Simulation summary

We ran r2SCAN+U on Fe5O11Pb4 (space group I-4, No. 82) and found that its net magnetization is 0.0 μB per atom.

When HfMnO6Sr2 (space group I4/m, No. 87) is calculated with r2SCAN+U, the net magnetization is 0.0 μB per atom.

When AgScSn (space group Ima2, No. 46) is calculated with r2SCAN, the net magnetization is 0.0 μB per atom.

When CGd3Tl (space group Pm-3m, No. 221) is calculated with r2SCAN, the net magnetization is 0.0 μB per atom.

When Nb4NiP (space group P4/mcc, No. 124) is calculated with PBE, the net magnetization is 0.0 μB per atom.

When KTe2Tl (space group I4/mcm, No. 140) is calculated with r2SCAN+rVV10, the net magnetization is 0.0 μB per atom.

When matlockite-type ClGdO is calculated with PBE, the net magnetization is 0.0 μB per atom.

We ran rev-vdW-DF2 on cubic K2SnBr6 (space group Fm-3m) and found that its net magnetization is 0.0 μB per atom.

We ran r2SCAN on LiMn3O6 (space group Cm) and found that its net magnetization is 0.0 μB per atom.

We ran r2SCAN on AlH4Li (space group P-42c, No. 112) and found that its net magnetization is 0.0 μB per atom.

We ran r2SCAN on CaN2Zn2 (space group P63/mmc, No. 194) and found that its net magnetization is 0.0 μB per atom.

When K2CrCl4 (space group P4/mmm) is calculated with r2SCAN+U+rVV10, the net magnetization is 0.0 μB per atom.

When AsNaNiO4 (space group R-3, No. 148) is calculated with r2SCAN+rVV10, the net magnetization is 0.0 μB per atom.

We ran HSE06 on RaBa2Po3O9 (space group P-3m1) and found that its net magnetization is 0.0 μB per atom.

We ran r2SCAN+rVV10 on As3I8Y8 (space group P2/m, No. 10) (remark: the magnetic order is undecided) and found that its net magnetization is 0.0 μB per atom.

When Sc3Co4Al (space group P4/mmm) is calculated with r2SCAN, the net magnetization is 0.0 μB per atom.

When B-O5Ta2 is calculated with HSE06, the net magnetization is 0.0 μB per atom.

We ran r2SCAN+rVV10 on CsBi2ClF6 (space group P-3m1) and found that its net magnetization is 0.0 μB per atom.

We ran r2SCAN+rVV10 on BePRb (space group Cmcm, No. 63) and found that its net magnetization is 0.0 μB per atom.

We ran r2SCAN on NiCr2GeO6 (space group R3) and found that its net magnetization is 0.4 μB per atom.

When Cu2SnS4 (space group I-4) is calculated with r2SCAN (remark: the magnetic order is undecided), the net magnetization is 0.1 μB per atom.

We ran r2SCANh on AuBa2LuO4 (space group P4/mmm, No. 123) and found that its net magnetization is 0.0 μB per atom.

When BaBiRh (space group P213, No. 198) is calculated with r2SCAN+rVV10, the net magnetization is 0.0 μB per atom.

We ran r2SCANh on CaLa2O6Ti (space group P21/c, No. 14) and found that its net magnetization is 0.0 μB per atom.

We ran r2SCAN+rVV10 on PaSe3Tl (space group Pnma, No. 62) and found that its net magnetization is 0.0 μB per atom.

We ran PBE on La2CBr2 (space group Ibam) and found that its net magnetization is 0.0 μB per atom.

We ran r2SCAN+rVV10 on H5PS (space group P4/nmm, No. 129) and found that its net magnetization is 0.0 μB per atom.

We ran r2SCAN on Mg2N3Nb (space group P-3m1, No. 164) and found that its net magnetization is 0.0 μB per atom.

We ran r2SCAN on Os2TiSn (space group Fm-3m) and found that its net magnetization is 0.0 μB per atom.

We ran r2SCAN+rVV10 on ClMo3Se3 (space group R-3, No. 148) and found that its net magnetization is 0.0 μB per atom.

We ran r2SCAN on F2Na5O4V (space group P21/c, No. 14) and found that its net magnetization is 0.0 μB per atom.

When CoF6K2Mn (space group Fm-3m, No. 225) is calculated with r2SCAN+U, the net magnetization is 0.2 μB per atom.